DFT results

(0001) face of low quartz (α-SiO2), terminated by geminal silanols at 9.7 per nm², intact adsorbed SiF2, adsorption density 0.70 nm⁻² | r²SCAN on r²SCAN+rVV10 geometries | adsorbate-induced vacuum level shift relative to the adsorbate-free surface: 0.34 eV
aminated monoclinic HfO2(001) bearing 3.8 μ-NH2 and 3.8 μ-OH per nm², band of the symmetric Si-C stretch of CH3 bonded to Si (one mode per cell) at the reacting site after the step N-H* + SiMe3(NMe2) → N-SiMe3* + HNMe2, cell covering 1.1 square nanometres | r²SCAN+rVV10 (remark: such values missed their lab check in r2SCAN+rVV10; the product may have lower forms) | ν̃_harm: 619 cm-1 | harmonic wavenumber ν̃ of the deuterated analogue (D instead of H): 547 cm-1